[r2SCAN] chromium boride Cr₃B₄ (Immm), (114) surface: surface energy = 2.75 J/m²
[r2SCAN] TaTc (Pm-3m), (210) surface: surface energy = 3.50 J/m²
[r2SCAN] YPtGa (Pnma), (101) surface: surface energy = 1.23 J/m²
[r2SCAN] Fe4CoSiB2 (I4/mcm), (102) surface: surface energy = 2.20 J/m²
[r2SCAN] MoSi2-type Hf2Cu (I4/mmm), (105) surface: surface energy = 2.08 J/m²
[r2SCAN] tantalum nickel silicide TaNi₁₅Si₂₄ (P3m1), (101̄3) surface, spin-unpolarized: surface energy = 1.58 J/m²
[r2SCAN] Ra₃Zn₂Ga intermetallic (C2/c), (010) surface: surface energy = 0.31 J/m²
[r2SCAN] ZrNiAl-type GdPdAl, (202̄1) surface: surface energy = 1.31 J/m²
[r2SCAN] cadmium aluminum oxide CdAl₁₀O₁₆ (R3m), (112̄0) surface: surface energy = 1.83 J/m²
[r2SCAN] Ti₂Be₃Zn intermetallic (P6₃/mmc), (112̄1) surface: surface energy = 2.45 J/m²
[r2SCAN] Sm₂Pd₅Cu₅ intermetallic (Cmmm), (100) surface: surface energy = 1.45 J/m²
[r2SCAN+rVV10] strontium zirconium titanium oxide Sr₄Zr₃TiO₁₂ (I4mm), (301) surface: surface energy = 1.47 J/m²
[r2SCAN] zirconium tungsten oxide Zr₁₅WO₃₂ (I4̄2m), (111) surface: surface energy = 1.27 J/m²
[r2SCAN] platinum antimonide Pt₃Sb (I4/mmm), (112) surface: surface energy = 1.13 J/m²
[r2SCAN+rVV10] RbGdCdSe3 (Cmcm), (011) surface: surface energy = 0.49 J/m²
[r2SCAN] nickel silicide Ni₄Si (I4/m), (121) surface, spin-unpolarized: surface energy = 1.96 J/m²